{"compound": "clean Ru(0001) surface", "system": "C atom (bonded to 3 H and Si; one of 2 alike) of intact adsorbed SiMe2Cl2, coverage 0.99 per nm²", "method": "r2SCAN ΔSCF on r2SCAN+rVV10 geometries", "remark": "its lab check passed, but had no case like this; at best metastable, as a reacted form is lower; the hole is probably overscreened in this small cell", "C 1s binding energy (referenced to the Fermi level, calibrated to one measured line) [eV]": 284.76}
{"compound": "1T-HfS2-monolayer-supported Sb4 cluster", "system": "lowest form found, unreacted with the surface", "method": "GGA-PBEsol", "remark": "the same calculation in r2SCAN+rVV10 missed its lab check; a cluster changed between flat and heaped in this method; the flat form isn't level", "energy per atom to break the cluster up completely into isolated adatoms on the surface [eV]": 1.67, "energy required to detach a single atom from the cluster onto the bare surface as an isolated adatom [eV]": 2.40, "cohesive energy per atom of the adsorbed cluster, including its bonding to the surface, vs. free atoms (positive = bound) [eV]": 2.69, "energy to split into supported clusters of 2 and 2 atoms [eV]": 3.18}